{"compound": "Li7Fe9O16", "space_group": "P-1", "method": "r²SCAN+U", "largest atomic magnetic moment [μ_B]": 4.01, "magnetisation μ0M [T]": 1.37, "ferromagnetic stabilization energy relative to the lowest competing magnetic order [meV per magnetic atom]": -12}
{"compound": "CeAg4Bi", "space_group": "F-43m", "method": "r²SCAN", "largest atomic magnetic moment [μ_B]": 1.14, "magnetisation μ0M [T]": 0.00, "abs(P(EF)) [%]": 0.0, "ferromagnetic stabilization energy relative to the lowest competing magnetic order [meV per magnetic atom]": -4}